Computed values

When In-doped polar orthorhombic HfO₂ (Pca2₁) with In on 18.8% of cation sites and charge-compensating vacancies on 4.69% of O sites (at zero stress, one Hf₂₆In₆O₆₁ SQS realization, spatially uniform switching, roles of polar and spacer layers exchanged) is calculated with r²SCAN+rVV10, the transition-state volume per cation is 33.54 Å^3 and the calculated band gap (at the transition state) is 3.36 eV.

When O-deficient orthorhombic Pca2_1 ZrO₂ with uncompensated vacancies on 3.12% of the O sites ((001) film under +2% biaxial epitaxial strain, Zr₃₂O₆₂ cell) is calculated with r²SCAN+rVV10, the volume per cation site is 34.70 Å^3, the mean polar displacement of the anions from their fluorite sites is 0.289 Å and the mean biaxial stress (tension positive) is 8.0 GPa.

We ran r²SCAN+rVV10 on calcium-doped HfO₂, monoclinic P21/c polymorph, 3.12% cation-site substitution, 1.56% of O sites vacant as compensation (epitaxially strained to the (001) plane of the polar phase at +2% biaxial strain, in its own lowest-energy orientation, single Hf₃₁CaO₆₃ SQS) and found that its volume per cation site is 34.55 Å^3 and its mean biaxial stress (tension positive) is -0.3 GPa.

We ran r²SCAN+rVV10 on polar orthorhombic (Pca21) ZrO2 with Ge on 6.25% of the cation sites, with the dopants filling adjacent cation planes in turn, normal to the polar phase's b axis (stress-free, Zr30Ge2O64 cell, uniform polarization reversal with the polar and spacer layers swapping roles) and found that its transition-state volume per cation is 33.87 Å^3 and its calculated band gap (at the transition state) is 4.53 eV.

When HfO₂ (Pca2₁) ((101) thin film under +1% biaxial strain) is calculated with r²SCAN+rVV10, the volume per cation site is 33.48 Å^3, the mean polar displacement of the anions from their fluorite sites is 0.278 Å and the mean biaxial stress (tension positive) is 3.9 GPa.

When planar-constrained hexagonal h-Al₀.₈₃Sc₀.₁₇N with 2.08% of the cations replaced by Y (no applied stress, one SQS realization with cell contents Al₃₉Sc₈YN₄₈) is calculated with r²SCAN+rVV10, the volume per cation site is 20.90 Å^3 and the axial ratio is 1.254.

When rock salt GaN with Ge on 18.8% of the cation sites and compensating vacancies on 6.25% of the cation sites (stress-free, one quasi-random Ga36Ge9N48 cell) is calculated with r²SCAN+rVV10, the volume per cation site is 18.53 Å^3.

We ran r²SCAN+rVV10 on planar-constrained hexagonal h-ZnO with 25% of the cations replaced by Na and 25% by Ga (no applied stress, one SQS realization with cell contents Zn₂₄Na₁₂Ga₁₂O₄₈) and found that its volume per cation site is 23.25 Å^3 and its axial ratio is 1.239.

When (Ca, Hf)-codoped w-GaN with Ca on 25% and Hf on 25% of cation sites (stress-free, single Ga₂₄Ca₁₂Hf₁₂N₄₈ special quasirandom structure, collective polarization reversal through the hexagonal-BN-like intermediate) is calculated with r²SCAN+rVV10, the transition-state volume per cation is 26.22 Å^3, the c/a ratio at the transition state is 1.298 and the calculated band gap (at the transition state) is 1.59 eV.

When planar-constrained hexagonal h-Al₀.₆₇Sc₀.₃₃N with 8.33% of the cations replaced by Gd (no applied stress, one SQS realization with cell contents Al₂₈Sc₁₆Gd₄N₄₈) is calculated with r²SCAN+rVV10, the volume per cation site is 23.19 Å^3 and the axial ratio is 1.260.

We ran r²SCAN+rVV10 on Ba-doped antipolar orthorhombic Pbca HfO₂ with 3.12% Ba on the cation sites and 1.56% charge-compensating O vacancies on the O sites (epitaxially strained to the (001) plane of the polar phase at -3% biaxial strain, in its own lowest-energy orientation, single Hf₃₁BaO₆₃ SQS) and found that its volume per cation site is 32.80 Å^3 and its mean biaxial stress (tension positive) is -3.9 GPa.

When Hf₀.₅Zr₀.₅O₂ (Pca2₁) ((001) thin film under +2% biaxial strain, one quasirandom Hf₁₆Zr₁₆O₆₄ supercell) is calculated with r²SCAN+rVV10, the volume per cation site is 34.45 Å^3, the mean polar displacement of the anions from their fluorite sites is 0.264 Å and the mean biaxial stress (tension positive) is 8.5 GPa.